Calculated properties

HSE06 gives NiSnGe [F-43m] a calculated electronic band gap of 0.00 eV.
HISS predicts that Sr3VPO8 [R3m] has a Θ<sub>D</sub> (elastic) of 429.0 K.
PBEsol gives Rh2As2SeS [P21] an atomic volume of 16.6 Å³/atom.
HISS+SOC predicts that AgInSe<sub>3</sub>Zn [Cm] (lattice parameters set to AgCdInSe<sub>3</sub> values) has a calculated electronic band gap of 1.14 eV.
r²SCAN+D4 gives beta-indium monoselenide (under uniaxial strain of +1% in the [11-20] direction) an E<sub>strain</sub> of 0.543 meV/atom and a longitudinal stress in uniaxial tension (+) or compression (−) of 0.571 GPa.
LDA gives KMgNa<sub>2</sub>P<sub>4</sub>RbZn<sub>3</sub> [Cm] a calculated electronic band gap of 0.56 eV.
optB88-vdW gives Br<sub>2</sub>Cl<sub>4</sub>HfNa<sub>2</sub> [I4/m] an atomic volume of 27.5 Å³/atom.
r2SCAN gives ZnO<sub>2</sub> (zinc peroxide) [Pa-3] a cell length a of 4.873 Å, a crystal density of 5.591 g cm⁻³, an average nearest-neighbor distance ⟨d<sub>NN</sub>⟩ of 1.687 Å, a d<sub>min</sub>(Zn–first shell) of 2.098 Å and a d<sub>max</sub> from Zn to its first coordination shell of 2.098 Å. In experiments on it, a = 4.871 Å (cubic, X-ray diffraction) and the density is 5.5 g/cm³ (298 K).